Simulation summary

## Zn2Cd3SeS4 in Cm
PET-MAD-S 1.6 (machine-learned potential) results
modulus of rigidity (Hill average): 21.24 GPa
polycrystalline Young's modulus (Hill): 57.23 GPa
VRH Poisson's ratio: 0.347
polycrystalline longitudinal elastic wave velocity vl: 4.364 km/s
transverse acoustic velocity vT in polycrystalline form: 2.110 km/s
θD from elastic constants: 246.5 K

## hexagonal Zn₃Al in P6₃/mmc
PET-OMat-S (machine-learned potential) results
modulus of rigidity (Hill average): 14.02 GPa
polycrystalline Young's modulus (Hill): 39.29 GPa
second-order elastic constant C11: 103.6 GPa
second-order elastic constant C12: 66.41 GPa
second-order elastic constant C13: 53.87 GPa
second-order elastic constant C33: 68.52 GPa